| compound | symmetry | method | remark | mixing energy relative to FePd₄Pt₄ and FePd₄Co₄ in the C2/m structure [meV per atom] |
|---|---|---|---|---|
| FePd₄Co₂Pt₂ | C2/m, #12 | HISS | doubtful: it includes the strain energy of another functional's geometry | -117.0 |
| FePd4Co3Pt | Cm | r²SCAN | doubtful: it includes the strain energy of another functional's geometry | -15.89 |